crystal & symmetry & theory & remark & electron effective mass m* [m0] \\
\hline
Zn2Sn2S3Se & Cm & DFT (r2SCAN) & - & 0.41 \\
Ca2Mg2SeS3 & Amm2 & DFT (r2SCAN) & - & 0.58 \\
ordered Cs$_{1.5}$Li$_{1.5}$As & R$\bar{3}$m, #166 & r2SCAN+D3(BJ)-ATM & - & 0.23 \\
Ag$_3$NbSe$_2$Te$_2$ & Cmm2, #35 & DFT (r2SCAN) & doubtful & 1.06 \\
HfSi$_2$C$_3$ & Imm2, #44 & hybrid DFT (HSE06) & - & 0.32 \\
YGaAl$_2$N$_4$ & Pmm2, #25 & DFT (r2SCAN) & - & 0.57 \\
BaSr3H4As4 & Imm2 & MS-PBEl & - & 0.64 \\
Cs$_2$MgPbSe$_4$ & I$\bar{4}$2m, #121 & PBEsol+D3 & - & 0.75 \\
LuInOSe$_2$ & P4/nmm, #129 & DFT (PBEsol) & - & 0.12 \\
Na$_2$TlBiI$_3$Br$_3$ & P1, #1 & DFT (r2SCAN) & doubtful & 1.08 \\
Cs$_2$HgFBr$_3$ & Immm, #71 & DFT (LDA) & - & 0.47 \\
Y$_2$ScAu$_3$O$_6$ & C2/m, #12 & r2SCAN+D3(BJ) & doubtful & 0.43 \\
MgCdZn$_2$Te$_4$ & Amm2, #38 & DFT (PBEsol) & - & 0.11 \\
KHI2 & I4/mcm & DFT (r2SCAN) & - & 0.77 \\
Ag$_2$PbZrS$_2$Se$_2$ & C2, #5 & hybrid DFT (HSE06) & doubtful: it relaxed to a cell whose proportions differ from the given one's by over 8% & 0.60 \\
ZrSi$_2$C$_3$ & Imm2, #44 & DFT (PBEsol) & doubtful: the gap is so narrow that the bands may be inverted & 0.32 \\
Lu$_2$Y$_2$GaN$_5$ & R$\bar{3}$m, #166 & DFT (r2SCAN) & - & 0.29 \\
Ga$_2$Y$_3$N$_5$ & R3m, #160 & r2SCAN+D3(BJ)-ATM & - & 0.18 \\
BaTa$_2$O$_6$ & Pbam, #55 & HISS & - & 1.47 \\
KGaGeSe$_3$S & P1, #1 & HISS & - & 0.40 \\
Pb$_4$CdS$_3$Se$_2$ & I4mm, #107 & optB88-vdW & doubtful: the gap is so narrow that the bands may be inverted & 0.20 \\
Ba$_4$P$_2$ClBr & P2/m, #10 & DFT (PBEsol) & doubtful & 0.45 \\
RbKTl$_2$Br$_2$Cl$_2$ & P2/m, #10 & r2SCAN+SOC & - & 0.53 \\
AgCdCl3 & C2/m & DFT (PBEsol) & - & 0.31 \\
RbClF$_6$ & R$\bar{3}$m, #166 & optB88-vdW & doubtful & 2.68 \\
BaCdO$_2$ & R$\bar{3}$m, #166 & mTASK & - & 0.34 \\
BaSrCa2S4 & Cmmm & DFT (r2SCAN) & doubtful & 0.44 \\
Rb$_6$Au$_4$BrCl & I4/mmm, #139 & BEEF-vdW & doubtful & 0.39 \\
CaCd2C3N6 & C2/m & DFT (r2SCAN) & doubtful: two programs disagree under PBEsol & 0.69 \\
KRbCl$_2$F$_2$ & Cmcm, #63 & DFT (PBEsol) & - & 1.42 \\
RbMg$_4$Sb$_3$ & R$\bar{3}$m, #166 & DFT (PBEsol) & - & 0.29 \\
Y4Te3Se3S & C2 & DFT (r2SCAN) & - & 0.50 \\